Simulation summary

Co diffusion along the Σ27 (115)[1-10] symmetric tilt grain boundary in fcc Cu was studied in DFT (PBEsol) (remark: the same calculation in r2SCAN missed its lab check; may depend on the cell's width), where its Co interstitial(cy) migration barrier along [552̄] equals 0.85 eV.